GGA-PBEsol predicts that a neutral Sr vacancy (5-fold site) in Al5Ca2SnSr3 in P-6m2 (33-atom cell) has a near-Fermi-level density of states (DOS, window half-width ≈ 0.4 eV) of 0.493 states/eV per atom.
GGA-PBEsol predicts that a neutral Zn vacancy in InPd2Zn in Fm-3m (32-atom cell) has a near-Fermi-level density of states (DOS, window half-width ≈ 0.4 eV) of 0.389 states/eV per atom.